{"compound": "the reaction SiH3Cl* → SiH2Cl* + H* on Si-terminated NbSi2(10-12) precovered with 16.3 F per nm²", "system": "1.53 nm² cell", "method": "RPBE//rev-vdW-DF2", "remark": "the surface itself rearranges; an adsorbed state may be short-lived; the layer rearranges into a higher form than its reference, and a lower one may exist; the layer has a lower arrangement that the search missed; the layer rearranges into a lower form than its reference; may include a further rebuilding of the surface; only an estimate, as no saddle converged", "reverse activation energy relative to the separately adsorbed products [eV]": 0.59}
{"compound": "Langmuir–Hinshelwood step SiH4* + F* → SiH3* + HF* on the (0001) surface of Ru precovered with 11.8 F per nm²", "system": "cell cross-section 1.02 nm^2", "method": "RPBE//rev-vdW-DF2", "remark": "an adsorbed state may be short-lived; the barrier may be too high, as the path starts above the reactants' lowest state; only an estimate, as no saddle converged", "reverse activation energy relative to the separately adsorbed products [eV]": 2.97}